Calculated properties

Formula	Symmetry	System	Functional	Remark	Substitution energy E_sub [eV]
CuCr2O4	I41/amd	Ga substituting for Cu, 1 in 4	optPBE-vdW	doubtful: it includes the strain energy of another functional's geometry	-2.13
Ba2MgAl7	P-4m2	Ag substituting for Mg, 1 in 4	r²SCAN+SOC	-	-0.07
orthorhombic WP2	-	S(P) (4-fold site), 1 in 24	DFT (LDA)	doubtful: it includes the strain energy of another functional's geometry	0.02
HfSe3	P21/m, No. 11	Pd(Se) (site 3 of 3), 1 in 24	SevenNet-0 (machine-learned potential)	doubtful: it includes the strain energy of another functional's geometry	1.59
MgCd5Te6	P2, No. 3	Zn(Cd) (site 3 of 3), 1 in 10	DFT (PBEsol)	-	0.04
YSeO3F	P21/c, No. 14	H(O) (3-fold site), 1 in 12	DFT (LDA)	doubtful: it includes the strain energy of another functional's geometry	4.44
ZnIn3AsSe4	P1	Cd substituting for In (site 2 of 3), 1 in 12	hybrid DFT (HSE06)	doubtful: it includes the strain energy of another functional's geometry	1.49
delta-MoN	P63mc	Li substituting for Mo (site 1 of 2), 1 in 16	optB88-vdW	doubtful: it includes the strain energy of another functional's geometry	-0.71